DFT results

SCAN+rVV10 run on NbTa2, (10-10) slab, about 12 Å thick ({211} on the underlying cubic axes) finished: average DOS within approximately ±0.2 eV of the Fermi level = 1.392 states/eV per atom
rev-vdW-DF2 run on trigonal ordered HfSe1.4Te0.6 (#156), neutral vacancy on the tellurium sublattice (V_Te) (site 1 of 3), 45-atom cell, from the pure elements (remark: doubtful: it includes the strain energy of another functional's geometry) finished: formation energy = 3.1 eV
MACE-MPA-0 (machine-learned potential) run on BiSbAsP (P1) finished: average volume per atom = 27 Å³ per atom
SCAN0 run on monoclinic AlF4Na (#11), gallium dopant on an aluminum site (Ga_Al), 1 in 4 finished: theoretical width of the largest electronic gap close to EF = 9.560 eV, theoretical energy separation between the highest filled and lowest empty states = 9.560 eV
N12 run on rhombohedral AlNZr6(11-20) surface (#148), 4.2 Å film finished: average DOS within approximately ±0.2 eV of the Fermi level = 1.338 states/eV per atom
DFT (PBEsol) run on monoclinic Mo2S5Se3V2 (#6), antimony dopant on a vanadium site (Sb_V) (next to 1 S and 5 Se), 1 in 4 (remark: doubtful) finished: total magnetic moment per cell = 0.424 μB
PBEsol+DMFT run on tetragonal CoNi2Ti (#123) finished: highest long-lived on-site d-electron moment in the paramagnetic (PM) phase = 0.308 μB, maximum equal-time d-shell moment = 1.614 μB
EAM (force field) run on tetragonal AuCu4(1 1 0) surface (#139), 5.8 Å film finished: surface energy γ = 1.4 J/m2 [experiment: Cu0.8Au0.2 (alloy): mean surface energy = 1.16 J/m² (1123 K)]
r2SCAN meta-GGA run on tetragonal CoGaMo(1 0 0) surface (#107), 11.0 Å film finished: electron work function = 3.8 eV
r2SCAN+D4+SOC run on Cd4ZnS5 (R3m) finished: CBM effective mass = 0.16 m₀
mBJ run on BaAu2SnSe3S (P1) (remark: doubtful) finished: CBM effective mass = 0.61 m₀
r2SCAN meta-GGA run on cubic Hf6NZr2(1 1 1) surface (#225), 5.1 Å film finished: average nearest-neighbour interatomic distance = 2.332 Å, slab thickness between the outermost nuclei = 2.488 Å, minimum atomic pair distance r_min = 2.158 Å
SevenNet-0+D3(BJ) (machine-learned potential) run on monoclinic KNa2O3PS (#8), selenium dopant on a sulfur site (Se_S), 1 in 4 finished: substitutional energy = 0.6 eV
DFT-LDA run on Ca2Ru4B2Sn3Si (I4mm) finished: formation energy from the elements = -0.4 eV per atom
r2SCAN meta-GGA run on Ag2SeO4 (Fddd), (001) surface, 12.5 Å film finished: surface energy γ = 0.4 J/m2
HSE06 hybrid DFT run on rhombohedral Al4GaZn3 (#166) finished: theoretical band gap = 0.0 eV
r2SCAN+rVV10 run on perovskite O3ScV, neutral fluorine in an interstitial position (F_i), 40-atom cell, from the pure elements (remark: doubtful: it includes the strain energy of another functional's geometry) finished: formation energy = -1.7 eV
AM05 run on spinel Sn3N4 (Fd-3m) finished: average volume per atom = 13 Å³ per atom
HSE06 hybrid DFT run on Sc3PdCu8 (P3m1), neutral Pd-on-Sc antisite (next to 12 Cu and 4 Sc), 36-atom cell finished: average DOS within approximately ±0.4 eV of the Fermi level = 0.446 states/eV per atom
r2SCAN+SOC run on L12 Rh3Ta, platinum dopant on a tantalum site (Pt_Ta), 1 in 8 finished: average DOS within approximately ±0.4 eV of the Fermi level = 0.738 states/eV per atom
DFT (PBEsol) run on Pd5Ag2CuAuSn3 (Cm) finished: polycrystalline shear wave velocity = 1.576 km/s, Debye temperature (elastic) = 209.1 K
r2SCAN meta-GGA run on monoclinic CGe11(1 0 0) surface (#5), 4.1 Å film finished: surface energy γ = 0.6 J/m2
r2SCAN+D4 run on orthorhombic Al6As5Sb (#21), neutral vacancy on the aluminum sublattice (V_Al) (next to 4 As), 24-atom cell finished: theoretical width of the largest electronic gap close to EF = 1.234 eV, theoretical energy separation between the highest filled and lowest empty states = 0.000 eV
r2SCAN meta-GGA run on Ba2Pd6CuP (R-3m), (10-10) surface, 7.8 Å film finished: average DOS within approximately ±0.2 eV of the Fermi level = 0.485 states/eV per atom